{"formula": "LiP", "sg": "P21/c", "case": "(010) surface, 7.4 Å film", "xc": "r2SCAN meta-GGA", "work function [eV]": 4.4}
{"formula": "SrMg2AuGa", "sg": "I4mm", "case": "(100) surface, 8.9 Å film", "xc": "DFT (PBEsol)", "work function [eV]": 3.4}
{"formula": "(110)-oriented Ag2O3 surface", "sg": "Fdd2", "case": "8.1 Å thick", "xc": "r2SCAN meta-GGA", "work function [eV]": 5.7}
{"formula": "(100)-oriented TiNi2Cu surface", "sg": "Pmmn", "case": "4.2 Å thick", "xc": "HSE06 hybrid DFT", "work function [eV]": 4.4}
{"formula": "(11-20)-oriented BaPdZnAl surface", "sg": "R3m", "case": "6.5 Å thick", "xc": "r2SCAN+SOC", "work function [eV]": 2.3}
{"formula": "(010)-oriented VMo2 surface", "sg": "Cmcm", "case": "6.5 Å thick", "xc": "r2SCAN meta-GGA", "work function [eV]": 4.7}
{"formula": "(110)-oriented Rh4CoNi5 surface", "sg": "C2/m", "case": "10.5 Å thick", "xc": "HSE06 hybrid DFT", "remark": "doubtful: the run may have ended in a false, metastable or unconverged electronic or spin state", "work function [eV]": 4.2}
{"formula": "(100)-oriented Pb2CdSSe2 surface", "sg": "Imm2", "case": "10.3 Å thick", "xc": "rVV10", "work function [eV]": 4.6}
{"formula": "(100)-oriented Sr2Pd4As3 surface", "sg": "I-4m2", "case": "8.5 Å thick", "xc": "HSE12s", "work function [eV]": 3.9}
{"formula": "RuNi2Cu2Al5", "case": "thin (110)-oriented layer, ~8 Å thick, indexed on the ordered crystal's axes, outermost Al replaced by Pt", "xc": "HSE06 hybrid DFT", "work function [eV]": 4.9}
{"formula": "Co5Pt6Cu", "case": "(010) film, about 11 Å thick ({110} on the underlying tetragonal axes)", "xc": "HISS", "remark": "doubtful: the run may have ended in a false, metastable or unconverged electronic or spin state", "work function [eV]": 4.9}
{"formula": "(110)-oriented MgAg2Cu surface", "sg": "Fm-3m", "case": "8.9 Å thick", "xc": "HSE06 hybrid DFT", "remark": "doubtful: the k-mesh, or the interpolation on it, may be too coarse", "work function [eV]": 4.0}
{"formula": "(010)-oriented La5Ag4 surface", "sg": "C2/m", "case": "4.0 Å thick", "xc": "r2SCAN meta-GGA", "work function [eV]": 2.7}
{"formula": "CsGaP", "sg": "Immm", "case": "(100) surface, 5.8 Å film", "xc": "r2SCAN meta-GGA", "remark": "doubtful: the run may have ended in a false, metastable or unconverged electronic or spin state", "work function [eV]": 3.1}
{"formula": "(101)-oriented Ti4CuBi2 surface", "sg": "I4/mcm", "case": "8.7 Å thick", "xc": "HISS", "work function [eV]": 3.8}
{"formula": "(110)-oriented ScZr4Ru5 surface", "sg": "P4/mmm", "case": "6.8 Å thick", "xc": "vdW-DF-cx", "work function [eV]": 4.0}
{"formula": "(001)-oriented In2Se surface", "sg": "Cmcm", "case": "15.0 Å thick", "xc": "SOGGA", "work function [eV]": 4.1}
{"formula": "Rh3CuZn2", "case": "(010) film, about 13 Å thick ({110} on the underlying cubic axes), with Ag for the outermost Cu", "xc": "HSE06 hybrid DFT", "work function [eV]": 4.9}
{"formula": "ZrVSe4", "sg": "P21", "case": "(100) surface, 11.1 Å film", "xc": "DFT (PBEsol)", "remark": "doubtful: the cells may differ in a second way, such as a distortion that only some of them made, so their differences needn't come from the stated change", "work function [eV]": 5.2}
{"formula": "YMnAu4", "case": "thin (110)-oriented layer, thickness ~8 Å, Ag replacing the outermost Au atoms", "xc": "HSE06 hybrid DFT", "work function [eV]": 3.9}
{"formula": "(010)-oriented Y2Rh2Zn surface", "sg": "Immm", "case": "11.6 Å thick", "xc": "r2SCAN meta-GGA", "work function [eV]": 3.4}
{"formula": "SrMgPdSi2", "sg": "I-4m2", "case": "(100) surface, 4.2 Å film", "xc": "r2SCAN meta-GGA", "work function [eV]": 2.7}
{"formula": "(11-20)-oriented TaNbW4 surface", "sg": "P-3m1", "case": "6.8 Å thick", "xc": "r2SCAN meta-GGA", "work function [eV]": 4.7}
{"formula": "(010)-oriented Ag2AlTe3 surface", "sg": "Cc", "case": "19.9 Å thick", "xc": "DFT (PBEsol)", "work function [eV]": 5.3}
{"formula": "(001)-oriented NiGe surface", "sg": "P4/nmm", "case": "14.4 Å thick", "xc": "r2SCAN+rVV10", "work function [eV]": 4.8}
{"formula": "AgZnGa", "case": "thin (11-20)-oriented layer, thickness ~9 Å, Li replacing the outermost Ag atoms", "xc": "HSE06 hybrid DFT", "work function [eV]": 3.7}
{"formula": "CaAgGa4", "sg": "C2/m", "case": "(110) surface, 15.3 Å film", "xc": "DFT (PBEsol)", "work function [eV]": 3.9}
{"formula": "NbSn2S6", "case": "Sb substituting for Sn in a sheet, 1 in 8", "xc": "r2SCAN meta-GGA", "work function [eV]": 6.1}
{"formula": "(010)-oriented Y5CS5 surface", "sg": "C2/m", "case": "8.1 Å thick", "xc": "DFT (PBEsol)", "work function [eV]": 3.2}
{"formula": "(100)-oriented LaPtGe3 surface", "sg": "P2/m", "case": "8.5 Å thick", "xc": "HSE06 hybrid DFT", "work function [eV]": 4.2}
{"formula": "TaNb2", "case": "thin (001)-oriented layer, thickness ~10 Å, Hf replacing the outermost Nb atoms", "xc": "HSE12", "work function [eV]": 3.3}
{"formula": "(100)-oriented La4In2O surface", "sg": "I4/mmm", "case": "4.9 Å thick", "xc": "DFT (PBEsol)", "work function [eV]": 2.7}